First-principles data

* CoAl3 (Cmcm): r2SCAN log moment slope with log volume 3.98, hydrostatic bulk modulus 123 GPa